Computed values

The band of the Hf-Cl stretch of Cl bonded to Hf (one mode per cell) at the reacting site after the step O-HfCl3* + H2O → O-HfCl2(OH)* + HCl (earlier: HfCl4 binds at O-H and loses Cl as HCl) on (101) surface of α-cristobalite SiO2 with 4.9 Q³ silanols/nm² (1.6 nm² cell) was studied in r2SCAN+rVV10 (remark: the product may have lower forms; less sure, as it couples to atoms that were held), where its relative contribution of the named vibration to the band equals 77 %.